{"compound": "ScInTe2", "space_group": "R3m", "system": "Bi at the Te position (site 1 of 2), substitution level 1/14", "method": "DFT-r2SCAN", "substitution energy [eV]": 1.6}
{"compound": "ThOPo", "space_group": "P4/nmm", "system": "I at the Po position, substitution level 1/8", "method": "DFT-r2SCAN", "remark": "doubtful: it includes the strain energy of another functional's geometry", "substitution energy [eV]": 0.0}
{"compound": "Cu2ZnSnS4", "space_group": "I-4", "system": "Te at the S position, substitution level 1/16", "method": "PET-MAD-S 1.6 (machine-learned potential)", "substitution energy [eV]": 1.0}
{"compound": "monoclinic Ga2S3", "system": "Pb at the Ga position (site 2 of 2), substitution level 1/12", "method": "r2SCAN+rVV10", "substitution energy [eV]": 2.2}
{"compound": "RuPt2Al4", "space_group": "R-3m", "system": "Ag at the Pt position, substitution level 1/8", "method": "BEEF-vdW", "remark": "doubtful: it includes the strain energy of another functional's geometry", "substitution energy [eV]": 2.3}
{"compound": "SC16 GaAs", "system": "Cd at the Ga position, substitution level 1/16", "method": "WC", "remark": "doubtful: it includes the strain energy of another functional's geometry", "substitution energy [eV]": 0.6}
{"compound": "TiNiCuZn", "space_group": "F-43m", "system": "Cd at the Cu position, substitution level 1/8", "method": "r2SCAN+rVV10", "substitution energy [eV]": 1.0}
{"compound": "Ta", "space_group": "P63/mmc", "system": "Ti on a lattice site (16-fold site), substitution level 1/36", "method": "DFT-r2SCAN", "substitution energy [eV]": 0.7}
{"compound": "AlB2-type YB2", "system": "Ga at the B position, substitution level 1/16", "method": "vdW-DF3-opt1", "remark": "doubtful: it includes the strain energy of another functional's geometry", "substitution energy [eV]": 1.1}
{"compound": "Hf2Nb2In", "space_group": "I4/mmm", "system": "Zn at the In position, substitution level 1/5", "method": "r2SCAN+SOC", "remark": "doubtful: it includes the strain energy of another functional's geometry", "substitution energy [eV]": 0.3}
{"compound": "NaCl-type CdS", "system": "Pd at the Cd position, substitution level 1/27", "method": "DFT-HSE06", "remark": "doubtful: it includes the strain energy of another functional's geometry", "substitution energy [eV]": 0.8}
{"compound": "Ba2SrMg", "space_group": "P4/mmm", "system": "Ca at the Mg position, substitution level 1/8", "method": "DFT-HSE06", "remark": "doubtful: it includes the strain energy of another functional's geometry", "substitution energy [eV]": 0.3}
{"compound": "Mn5Si3-type Zr5Si3", "space_group": "P63/mcm", "system": "In substituting for Si, 1 in 12", "method": "DFT (LDA)", "remark": "doubtful: it includes the strain energy of another functional's geometry", "substitution energy [eV]": 1.8}
{"compound": "stephanite (Ag5SbS4)", "system": "Mg at the Sb position, substitution level 1/4", "method": "DFT-PBEsol", "substitution energy [eV]": -1.0}
{"compound": "Hf6IrSb2", "space_group": "P31m", "system": "Pb at the Sb position, substitution level 1/6", "method": "r2SCAN+SOC", "remark": "doubtful: it includes the strain energy of another functional's geometry", "substitution energy [eV]": 1.3}
{"compound": "Mn3Co", "space_group": "P63/mmc", "system": "Mo substituting for Mn, 1 in 18", "method": "DFT-PBEsol", "substitution energy [eV]": 0.7}